Calculated properties

Q: What does r2SCAN+rVV10 give for rhombohedral gallium(II) sulfide (R-3m) (+2.4% (0001) biaxial strain, out-of-plane dimension fixed)?
A: The energy relative to the unstrained cell is 11.24 meV/atom and the mean in-plane stress, positive in tension is 3.286 GPa.

Experiment gives unstrained SrTiO3 (cubic perovskite, Pm-3m) a band gap of 3.2 eV.
Task: estimate the PBE0 result for cubic strontium titanate (Pm-3m) (biaxial ε_∥ = +1.5%, (111) plane).
Answer: computed band gap 3.93 eV

Task: estimate the PET-OMat-S (machine-learned potential) result for monoclinic YScN2 (C2/m) (remark: without LO-TO splitting).
Answer: top optical phonon 594 cm⁻¹

Task: estimate the DFT-LDA result for tetragonal ordered Cd0.25Mg0.75Te (P-4m2) (remark: doubtful: it includes the strain energy of another functional's geometry).
Answer: energy of formation -0.71 eV per atom

Q: What does DFT-LDA give for hexagonal Fe2AsBr (P-6m2) (antiferromagnetic order between adjacent (10-10) planes) (remark: doubtful: it includes the strain energy of another functional's geometry)?
A: The energy relative to the ferromagnetic start is -165.1 meV per Fe atom.

Task: estimate the DFT-LDA result for tetragonal Ag2KSbS4 (I-42m).
Answer: computed band gap 0.33 eV

Q: What does DFT (r2SCAN) give for orthorhombic MnCo2Fe2O8 (C2221)?
A: The largest spin moment on one atom is 4.120 μB.

Q: What does DFT (r2SCAN) give for AlGa3P4 (P-43m) (on the lattice of AlIn3P4)?
A: The lowest optical phonon at the zone centre (negative if imaginary) is 108.9 cm⁻¹.